Calculated properties

Q: What does LDA give for Cs<sub>2</sub>KVBr<sub>6</sub> (#225)?
A: The net magnetic moment μ is 0.20 μB per atom.

Task: estimate the vdW-DF-C09 result for Y<sub>4</sub>AuZn (#123).
Answer: V/N 25.0 A^3/atom

Task: estimate the PBEsol result for Ta<sub>3</sub>MoC<sub>4</sub> (#221).
Answer: calculated E<sub>gap</sub> 0.00 eV

Task: estimate the rVV10 result for C<sub>4</sub>H<sub>12</sub>CuN<sub>2</sub>O<sub>6</sub> (#15) (remark: without LO-TO splitting).
Answer: highest Γ-point phonon frequency 3379 cm⁻¹

Task: estimate the TM result for Sr3TiFe2O9 (P4/mmm).
Answer: electronic DOS in a window of about ±0.4 eV centered on the Fermi energy 0.197 states/eV per atom, spin polarisation near the Fermi level -23.34 % and maximum local spin moment 2.925 Bohr magnetons

Q: What does r2SCAN+rVV10 give for V<sub>2</sub>MoTe<sub>6</sub> (#12)?
A: The V/N is 25.3 A^3/atom.

Q: What does LDA give for NiCo<sub>2</sub>Sn<sub>2</sub> (#51) (at the lattice parameters of NiCo<sub>2</sub>Ge<sub>2</sub>)?
A: The net magnetic moment μ is 0.00 μB per atom.

Q: What does PBEsol+D3 give for Al<sub>2</sub>NP (#160) (+1.6% isotropic strain within the (10-10) plane)?
A: The V/N is 15.2 A^3/atom.

Q: What does PBEsol give for MnIr<sub>2</sub>Zn (#123) (remark: not the ground state)?
A: The electronic DOS in a window of about ±0.2 eV centered on the Fermi energy is 0.784 states/eV per atom, the mean Fermi velocity ⟨v<sub>F</sub>⟩ is 4.177 10⁵ m/s, the spin polarisation near the Fermi level is 16.32 %, the Hill shear modulus is 133.1 GPa, the aggregate Young's modulus Y (VRH) is 342.0 GPa and the elastic constant C<sub>11</sub> is 524.5 GPa.

Task: estimate the vdW-DF2 result for V<sub>2</sub>S<sub>3</sub>Se (#156) (at the lattice parameters of Cr<sub>2</sub>S<sub>3</sub>Se).
Answer: electronic DOS in a window of about ±0.2 eV centered on the Fermi energy 0.370 states/eV per atom, spin polarisation near the Fermi level -51.05 % and maximum local spin moment 0.863 Bohr magnetons

Q: What does PBEsol+DMFT give for HfTa<sub>3</sub>V<sub>4</sub> (#65)?
A: The calculated E<sub>gap</sub> is 0.00 eV.

Task: estimate the r²SCAN result for NaLiWO<sub>4</sub> (#82) (at the lattice parameters of NaLiCrO<sub>4</sub>).
Answer: calculated E<sub>gap</sub> 5.58 eV

Q: What does r²SCAN give for In6AlN5Sb2 (R3m)?
A: The V/N is 19.5 A^3/atom.

Task: estimate the PBEsol+DMFT result for Zr<sub>2</sub>VS<sub>4</sub>Se<sub>2</sub> (#156).
Answer: highest long-lived on-site d-electron moment in the paramagnetic (PM) phase 0.695 Bohr magnetons, largest instantaneous d-electron local moment 1.898 Bohr magnetons and quasiparticle mass enhancement factor m*/m<sub>b</sub> 1.726

Q: What does r²SCAN give for AuGaOS (P21/c)?
A: The hole conductivity effective mass (directional harmonic mean) is 2.384 m_e and the median optical transition energy is 5.939 eV.

Q: What does vdW-DF3-opt1 give for H<sub>8</sub>As<sub>2</sub>ClF (#216) (remark: doubtful)?
A: The hole conductivity effective mass (directional harmonic mean) is 1.026 m_e.